Calculated properties

Calculations on a (100)-oriented film of NiAl$_2$ intermetallic (~8 Å thick ({100} of the parent tetragonal lattice), outermost Al replaced by In) with PBEsol yield a computed band gap of 0.00 eV. Calculations on InCuSnS$_3$ (indium copper tin sulfide) [Ama2, #40] with HSE06 yield a computed band gap of 1.52 eV. With r²SCAN+rVV10, we obtain for the (001) surface of YPo [Fm-3m] (6.2 Å film) a computed band gap of 0.00 eV. With LDA, we obtain for TlHfS$_2$F [P2$_1$/m, #11] a computed band gap of 1.28 eV. With PBEsol, we obtain for Y2CoNi3Ge4 [P-4m2] a computed band gap of 0.00 eV. With r²SCAN+rVV10, we obtain for YCuMnTe$_3$ (yttrium copper manganese telluride) [Cmcm, #63] a computed band gap of 0.00 eV. Calculations on the (1 1 0) face of ScRuNiZn intermetallic [F$\bar{4}$3m, #216] (4.3 Å thick) with HISS yield a computed band gap of 0.00 eV. With GFN1-xTB (tight binding), we obtain for SiGe$_2$ [C222$_1$, #20] a computed band gap of 0.82 eV.